the tetragonal Pt4Ni3Ga (100) surface (space group I4/mmm, No. 139) (t_film = 3.8 Å) was studied in PET-OMat-S (machine-learned potential), where its surface energy equals 1.9 J m⁻². The point defect Pd_Ag (8-fold site) in hexagonal SrAg4Zn (space group P-6m2, No. 187) (site fraction 1/24) was studied in AM05, where its mean density of states in a window of roughly ±0.4 eV centred on EF equals 0.410 states/eV per atom. rhombohedral Ca2PtAl3 (space group R-3m, No. 166) was studied in SevenNet-0 (machine-learned potential), where its incompressibility equals 81 GPa. The point defect Ga_Si in orthorhombic Sc2Ni2Si (space group Immm, No. 71) (dopant: Ga, 16.7%) was studied in r2SCAN+rVV10, where its mean density of states in a window of roughly ±0.4 eV centred on EF equals 0.688 states/eV per atom. The point defect Ni_Mn in hexagonal Mn3Fe2Si3 (space group P6_3/mcm, No. 193) (site fraction 1/12) was studied in DFT-PBEsol (remark: doubtful), where its mean density of states in a window of roughly ±0.4 eV centred on EF equals 1.028 states/eV per atom, its spin polarization P close to the Fermi level equals -13.75 %, its net spin magnetization integrated over the cell equals 22.56 Bohr magnetons and its highest spin magnetic moment among all atomic sites equals 1.889 Bohr magnetons. A neutral Si vacancy (site 7 of 8) in TiPt4Pd3Si8 (space group Pm) (32-atom cell, from the pure elements) was studied in PET-OMat-S (machine-learned potential), where its E_f equals 1.1 eV. the trigonal Sr3SSe2 (11-20) surface (space group P-3m1, No. 164) (t_film = 8.7 Å) was studied in DFT-PBEsol, where its electron affinity equals 2.1 eV. Within DFT (LDA), the tetragonal ordered Ge0.25Si0.75 (110) surface (space group I-42d, No. 122) (slab thickness 15.5 Å, H-passivated) is found to have an electron affinity of 3.9 eV. LuSeO3F (space group P21/m) was studied in DFT-HSE06, where its lattice parameter along the a axis equals 4.329 Å, its cell length b equals 6.915 Å, its unit-cell parameter c equals 6.500 Å, its mass per unit volume equals 5.499 g/cm³, its average distance from each atom to its closest neighbor equals 1.842 Å and its β angle of the conventional unit cell equals 95.00 °. cubic WO3 (space group Pm-3m, No. 221) was studied in DFT-PBEsol, where its polycrystalline longitudinal elastic wave velocity vl equals 7.763 km s⁻¹, its vt (polycrystal) equals 4.323 km s⁻¹ and its ΘD (elastic) equals 597.4 K. When WO3 (phase not stated) is measured, the Debye temperature is 380 K (1 to 55 K, calorimetric, heat capacity). IrPt11Ag4 (space group Amm2) (close pair) was studied in PET-OMat-S (machine-learned potential), where its pair interaction energy E_int (negative values indicate attraction) equals -0.055 eV. Within N12, tetragonal Hf2Fe2IrRhAl2 (space group P-4m2, No. 115) is found to have a mean density of states in a window of roughly ±0.4 eV centred on EF of 0.234 states/eV per atom. The (001) surface of GaNbO4 (space group P2/c) (9.9 Å film) was studied in r2SCAN+D3(BJ)-ATM, where its surface energy equals 1.6 J m⁻². Within DFT (LDA), a sheet of ordered GaTe0.5S0.5 is found to have a valence band maximum below the vacuum level of 5.7 eV. The point defect Ag_In in tetragonal HfPd2In (space group P4/mmm, No. 123) (ε_biaxial = +1.6%, strain plane (001) in the ordered-cell basis, Ag doping level 25%) was studied in DFT-r2SCAN, where its mean density of states in a window of roughly ±0.4 eV centred on EF equals 0.526 states/eV per atom. The neutral point defect H_i in trigonal In5GaP4As2 (space group P3m1, No. 156) (36-atom simulation cell, with respect to the elemental phases) was studied in DFT-PBEsol, where its E_f equals 1.0 eV. Within BEEF-vdW, LaY5As3P3 (space group Cm) is found to have a mean density of states in a window of roughly ±0.4 eV centred on EF of 0.117 states/eV per atom. A (100) film of Zr2PdNi2 (thickness ≈ 10 Å, indices referred to the ordered cell, Cu substituted for the outermost Ni) was studied in DFT-r2SCAN, where its mean density of states in a window of roughly ±0.2 eV centred on EF equals 0.700 states/eV per atom. Within HSE06+D3, rhombohedral HfPt2S6 (space group R-3, No. 148) is found to have a calculated lowest direct band-gap energy E_dir of 2.357 eV. monoclinic Ti6C3S2 (space group C2/m, No. 12) was studied in DFT-r2SCAN, where its mean separation ⟨d⟩ between sulfur and its 6 closest neighbors equals 2.468 Å. The neutral point defect v_Ge (5-fold site) in tetragonal ordered LaZn2Sn0.5Ge1.5 (space group P-4m2, No. 115) (30-atom simulation cell, with respect to the elemental phases) was studied in DFT-HSE06 (remark: doubtful: it includes the strain energy of another functional's geometry), where its E_f equals -0.2 eV. Within DFT-PBEsol, the orthorhombic CaNi2P4 (010) surface (space group Fddd, No. 70) (t_film = 9.2 Å) is found to have a surface energy of 1.1 J m⁻². Within MACE-MPA-0+D3(BJ) (machine-learned potential), Ir substituting for Y in rock-salt YN (space group Fm-3m) (1 in 16) is found to have a substitutional energy of 6.2 eV. tetragonal Nb14MoIn (space group P4/mmm, No. 123) was studied in DFT (LDA), where its mean density of states in a window of roughly ±0.4 eV centred on EF equals 1.091 states/eV per atom. Within DFT-PBEsol, CaMgSc2Zn4 (space group R-3m) is found to have a lowest zone-center optical phonon frequency (negative if imaginary) of 81.46 cm^-1. The point defect Pb_Sb in trigonal Zr6VSb2 (space group P31m, No. 157) (site fraction 1/6) was studied in DFT-r2SCAN, where its substitutional energy equals 1.3 eV. Within DFT-HSE06, the tetragonal HfTi2Ge2 (101) surface (space group P4/mbm, No. 127) (t_film = 12.2 Å) (remark: doubtful: it includes the strain energy of another functional's geometry) is found to have a surface energy of 2.2 J m⁻². the rhombohedral ordered Cd0.5Zn0.5Se (11-20) surface (space group R3m, No. 160) (t_film = 8.3 Å) was studied in DFT-r2SCAN, where its average distance from each atom to its closest neighbor equals 2.483 Å, its separation of the film's two opposite outermost atomic planes equals 7.053 Å and its shortest interatomic distance equals 2.386 Å. A neutral Ni vacancy in NiN2S2 (space group C2/m) (35-atom cell, from the pure elements) was studied in DFT-r2SCAN (remark: doubtful: it includes the strain energy of another functional's geometry), where its E_f equals 3.0 eV. Within DFT-PBEsol, the tetragonal YRu2GeSi (100) surface (space group I4mm, No. 107) (t_film = 4.2 Å) is found to have a surface energy of 2.2 J m⁻². The neutral point defect Sb_i in tetragonal Sr2YRh4Sb3 (space group P-4m2, No. 115) (30-atom supercell) was studied in MS0, where its mean density of states in a window of roughly ±0.4 eV centred on EF equals 0.578 states/eV per atom. The neutral point defect v_Sn in orthorhombic Sr5Ga2Sn (space group Fmmm, No. 69) (32-atom simulation cell, with respect to the elemental phases) was studied in r2SCAN-L (remark: doubtful: it includes the strain energy of another functional's geometry), where its E_f equals 2.5 eV.